- SiOCH model surface of methylated a-SiO2 (2.8 Si-CH3/nm², 1.4 OH/nm²), reaction O-H* + MoCl5 → O-MoCl4* + HCl at a full inhibitor layer of (dimethylamino)trimethylsilane (bound by SiMe3(NMe2) + H* → SiC3H9* + C2H7N; 0.7 per nm²), in-plane cell area 1.45 nm², pressure of the gas 10 Pa: transition-state theory on r2SCAN+rVV10 (remark: not checked against measurements; one patch of a glass that a learned potential made; the slab may have a lower form; with estimated vibrations) log10 of the net rate per site in s⁻¹ at 250 °C, for this reaction in the absence of competing ones -16.0, log10 of the net rate per site in s⁻¹ at 400 °C, for this reaction in the absence of competing ones -12.7, log10 of the net rate per site in s⁻¹ at 550 °C, for this reaction in the absence of competing ones -10.5
- amorphous Si3N4 film surface with NH2 and NH site densities of 4.3 and 4.3 nm⁻², respectively, reaction [C2F3O2]* + Mo(CO)6 → [C2F3O2]Mo(CO)5* + CO at a full inhibitor layer of CF3COOH (bound by CF3COOH + NH2* → C2O2F3* + NH3; 3.4 per nm²), less one molecule per cell,, in-plane cell area 1.16 nm², pressure of the gas 10 Pa: transition-state theory on rev-vdW-DF2//r2SCAN+rVV10 (remark: not checked against measurements; its edge-sharing tetrahedra may be unusually reactive; one patch of a glass that a learned potential made; the slab has a lower form; with estimated vibrations) log10 of the net rate per site in s⁻¹ at 150 °C, for this reaction in the absence of competing ones -12.1, log10 of the net rate per site in s⁻¹ at 250 °C, for this reaction in the absence of competing ones -9.8, log10 of the net rate per site in s⁻¹ at 350 °C, for this reaction in the absence of competing ones -8.1